PBE0-D3(BJ)//ωB97X-D3(BJ) run on gas-phase ion-pair formation e⁻ + HNsBu2 → CH3CH2CH(CH3)NH⁺ (rearranged) + CH3CHCH2CH3⁻ + e⁻, parent molecule: di-sec-butylamine (remark: not checked against measurements) finished: thermodynamic threshold (T = 0 K) = 8.27 eV
harmonic transition-state theory on rev-vdW-DF2 run on Ir(CH₂CHCH₂)(CO)₂* dissociation into Ir(CH₂CHCH₂)(CO)* and CO* on Ir(111) (remark: this method missed its lab check on barriers) finished: log10 of the forward rate coefficient in s⁻¹ at 200 °C = 10.2, log10 of the forward rate coefficient in s⁻¹ at 300 °C = 10.7, log10 of the forward rate coefficient in s⁻¹ at 400 °C = 11.1, log10(k_rev/s⁻¹) at 300 °C, per site at unit coverages = 7.5
transition-state theory on HSE06-D3(BJ)//r²SCAN+rVV10 run on α-cristobalite SiO2(101) with 4.9 OCH3 per nm², reaction aniline → C6H6N(CH3)* + H* (in which the surface's O-C bond parts, with what it took from the surface in brackets), 1.63 nm² cell, gas at 10 Pa (remark: r2SCAN+rVV10 missed its lab check on sticking probabilities; with estimated vibrations) finished: common logarithm of the forward reaction rate coefficient (per second, from the adsorbed state) at 250 °C = -18.4
HSE06 run on V_O defect in amorphous In-Ga-Zn oxide, In/Ga/Zn = 3/1/1, 4 In in the first coordination shell of the O site, averaged over 3 sites (remark: a learned potential made the glass; not checked against measurements) finished: lowest single-hop barrier, charge +2, vacancy moving = 0.46 eV
HSE06 run on Si₀.₇₅Ge₀.₂₅(001)/SiO₂ interface with Si₀.₇₅Ge₀.₂₅ pseudomorphically strained to Si, Si dangling bond (backed by two Si and one Ge, a centre of the Pb family) near the interface, z = 0.9 Å into Si₀.₇₅Ge₀.₂₅, with z = 0 at interface 1 (remark: one site in one model; shallow levels aren't counted) finished: thermodynamically stable charge state for E_F at the Si₀.₇₅Ge₀.₂₅ valence band maximum = 0.00 e, stable charge state at the CBM of Si₀.₇₅Ge₀.₂₅ = -1 e
r2SCAN run on InGaZnO₄ quenched into the amorphous state at 3 K ps⁻¹, H atom (neighbours Zn at 1.61 Å (which has 3 O), Zn at 1.92 Å (4 O); nearest O at 2.48 and 2.51 Å) at interstitial H (charge -1; as H on metal; nearest metals Zn at 1.6 Å, Zn at 1.9 Å, In at 2.5 Å, Zn at 2.7 Å and In at 2.8 Å) (remark: such values missed their lab check, which had only other elements; a learned potential made the glass; usually not the lowest form at this charge; includes a lasting rearrangement of the glass) finished: electric quadrupole coupling constant C_Q of the ²H nucleus = 0.055 MHz, electric field gradient asymmetry parameter = 0.16
PBEsol run on Ru monomer at a triangular-microfacet B step of Ru(0001) with every third edge atom replaced by Bi (remark: the same calculation in r2SCAN+rVV10 missed its lab check on metal adatoms; the adatom is metastable, as it's lower once it enters or rearranges the surface; functionals disagree on its spin; the added element's arrangement is assumed) finished: adatom adsorption energy at the lower step edge, referenced to the isolated atom (negative if bound) = -6.825 eV
r²SCAN molecular dynamics run on bare zinc-blende ZnS(110), recoil ejection of S from the surface, 1.22 nm² slab at 0 K, S launched at 7.819 eV along the outward normal from 0.01 Å below the top atom, 3 bonds to substrate Zn, single run finished: S rise (t = 7.97 fs) = 0.54 Å, S rise (t = 16.72 fs) = 1.07 Å, S rise (t = 25.25 fs) = 1.51 Å, S rise (t = 38.03 fs) = 2.03 Å, S rise (t = 54.18 fs) = 2.53 Å, S rise (t = 77.17 fs) = 3.07 Å
DD-PBE0 on r²SCAN+rVV10 geometries run on SrTiO₃–CaZrO₃ perovskite superlattice with (111) orientation, layers alternately 1 and 1 cation planes thick, stress-free, Pc space group (remark: not checked against measurements) finished: calculated E_g = 4.67 eV
DD-PBE0 on r²SCAN geometries run on amorphous LaAlO₃ with one added Ru atom, defect charge 0, ensemble average over cells (remark: not checked against measurements; a learned potential made the glass) finished: E_m for migration 10 Å away from the lowest-energy site = 2.32 eV
r²SCAN+rVV10 run on clean c-TaN(100) with a distorted structure, O atom (bonded to Ta of the surface; one of 2 alike) of reacted O2 (split into 2 × O (on Ta)), adsorbate coverage of 0.65 per nm² (remark: the thin slab distorts; the surface is metastable, as it has a lower form; other products may be lower) finished: O–Ta(surf) bond length = 1.72 Å, vertical offset Δz from the highest non-H atom of the pre-adsorption surface = 1.7 Å
ωB97M-V//ωB97X-D3(BJ) run on the gas-phase dissociation AlMe2(nPr)⁺ → AlMe2 + nPr⁺ (rearranged) (remark: not checked against measurements) finished: dissociation energy (T = 0 K) = 2.26 eV
r²SCAN on r²SCAN+rVV10 geometries run on NiAl(110) (clean surface), surface Al atom (bonded to 6 Ni and 4 Al, and to C of the adsorbate; level with the adsorbate-free surface's top heavy atom) beside reacted GaMe3 (split into C2H6Ga (on Ni) and CH3 (on Al and Ni)), adsorbate coverage of 1.08 per nm² (remark: other products may be lower) finished: Q_Bader of Al (ground state) = 1.78 e, net Bader charge of the core-ionized aluminum atom, core-hole charge included = 0.30 e
DLPNO-CCSD(T)/CBS//B3LYP-D4 plus ωB97M-V/SMD solvation run on formation of SiH₂(OH)₂ and GeH(GeH₃)₃ from H₂O and Ge(GeH₃)₃(SiH₂OH) in aqueous solution, solutes in molecular (undissociated) form, 1 M in pure water, implicit solvation only (remark: checked against only a few measurements) finished: Gibbs free energy of reaction at 25 °C = -84.1 kJ mol⁻¹
scalar-relativistic MP2 run on an isolated pair of neutral Be and B atoms, lowest electronic state found, head-on collision, by centre-of-mass energy (remark: not checked against measurements) finished: closest-approach distance at 1 eV = 1.357 Å, closest-approach distance at 3 eV = 1.236 Å, closest-approach distance at 10 eV = 1.017 Å, closest-approach distance at 30 eV = 0.720 Å, closest-approach distance at 100 eV = 0.4474 Å, closest-approach distance at 300 eV = 0.2819 Å
r²SCAN+rVV10 run on Hf₀.₅Zr₀.₅O₂:Al (Pca2₁, 6.25% cation-site substitution, 1.56% of O sites vacant for charge balance), (001) film, -2% biaxial strain, Hf₁₅Zr₁₅Al₂O₆₃ SQS cell, homogeneous polarization switching via the tetragonal phase finished: transition-state cell volume normalized per cation site = 32.36 Å3, calculated E_g (at the transition state) = 4.10 eV
transition-state theory on HSE06-D3(BJ)//r²SCAN+rVV10 run on Cu₂O(100) with 5.6 bridging OH per 100 Å² (model for the native oxide on copper), reaction C4H9S* → C4H8 + SH* at a full inhibitor layer of butanethiol (bound by BuSH + OH* → C4H9S* + H2O; 5.6 per nm²), 1.43 nm² surface unit cell (remark: r2SCAN+rVV10 missed its lab check on layers' densities and losses) finished: Arrhenius activation energy for the forward reaction (250 °C) = 2.81 eV, log10 k_fwd (k_fwd in s⁻¹) at 250 °C = -14.1, log10 of the reverse rate constant in s⁻¹ at 250 °C = -7.6, E_A (Arrhenius) for volatile product desorption at 250 °C = 0.36 eV, log10(k_des/s⁻¹) of the gaseous product at 250 °C = 12.3
r²SCAN+rVV10 run on a free-standing (111) film of 4 cation layers cut from monoclinic (P21/c) HfO2, bare (remark: not checked against measurements) finished: mean effective coordination number CN_eff for cation plane 1 from the top surface and its counterpart from the bottom surface = 5.6, mean effective coordination number CN_eff for cation plane 2 from the top surface and its counterpart from the bottom surface = 6.7
binary-encounter-Bethe (BEB) theory on Hartree-Fock orbitals with an ωB97M-V threshold run on gaseous Zr(MeCp)2(OMe), name: methoxobis(methylcyclopentadienyl)zirconium (remark: not checked against measurements; Hartree-Fock's electronic state may differ from DFT's) finished: Maxwellian electron-impact ionization rate coefficient at T_e = 2 eV = 2.6e-15 m³/s, Maxwellian electron-impact ionization rate coefficient at T_e = 3 eV = 1.3e-14 m³/s, Maxwellian electron-impact ionization rate coefficient at T_e = 5 eV = 6e-14 m³/s, Maxwellian electron-impact ionization rate coefficient at T_e = 10 eV = 2.7e-13 m³/s
ωB97M-V/SMD//B3LYP-D4 run on aqueous Si-Ge scission with OH⁻ as the etching species (SiF₃-GeH₃ cluster for SiGe), associative pathway, 3 additional explicit waters, etchant concentration 1 mol/L (remark: this method missed its lab check; in ωB97M-V/SMD it lies below a neighboring minimum, so is no barrier from that side) finished: Gibbs free energy change from the isolated reactants to the second transition state (involving 2 H transfers) at 25 °C = 16.9 kJ mol⁻¹, G(TS5) − G(separated reactants) for H transfer at 25 °C = -44.5 kJ mol⁻¹
PBEsol run on bcc Nb symmetric tilt GB (Σ57, rotation axis [1-10], GB plane (774)) (remark: not checked against measurements; the work of separation may be too high) finished: work of separation per unit area = 3.91 J/m2
optB88-vdW//rev-vdW-DF2 run on Cu(CH₃CH(CH₂)CH₃)* → Cu* + CH₃CH(CH₂)CH₃* on θ-CuAl₂(001) (Al termination) (remark: this method puts whole depositions too far uphill; the surface itself rearranges) finished: ΔE of reaction with adsorbates at infinite separation = -0.14 eV
r²SCAN ΔSCF on r²SCAN+rVV10 geometries run on hydroxylated α-Al₂O₃ (0001) facet with bridge-bonded OH at a surface concentration of 15.3/nm², C atom (in C10H24MoN3; bonded to N and 3 C; one of 2 alike) of the adsorbed product of the step O-H* + Mo(NtBu)2(NMe2)2 → O-Mo(NtBu)2(NMe2)* + HNMe2, adsorbate coverage of 0.73 per nm² (remark: not checked against measurements; the product may have lower forms) finished: core-level C 1s binding-energy shift (relative to C bonded to N and 3 C in gaseous Mo(NtBu)2(NMe2)2) = -0.49 eV, initial-state part of the C 1s shift (relative to C bonded to N and 3 C in gaseous Mo(NtBu)2(NMe2)2) = 0.18 eV, final-state (screening) part of the C 1s shift (relative to C bonded to N and 3 C in gaseous Mo(NtBu)2(NMe2)2) = -0.67 eV
rev-vdW-DF2 run on the reaction Al(CH3CH(CH2)CH3)3* + TiF4* → Al(CH3CH(CH2)CH3)3F* + TiF3* on Al-terminated Al3Ti(110) (remark: this method puts whole depositions too far uphill) finished: ΔE of reaction with adsorbates at infinite separation = 0.33 eV